PBE run on Y4C4IBr3, freestanding sheet finished: near-Fermi-level density of states (DOS, window half-width ≈ 0.4 eV) = 0.246 states/eV per atom
RPBE run on Nb2WCo9 [R3m] (remark: doubtful: it includes the strain energy of another functional's geometry) finished: ΔEf = -0.09 eV atom⁻¹
rev-vdW-DF2 run on WMoO6 [Amm2] finished: calculated Eg (direct) = 0.934 eV
LDA run on MoSSe [P-3m1], freestanding sheet, 3 layers thick (remark: doubtful) finished: EA = 4.04 eV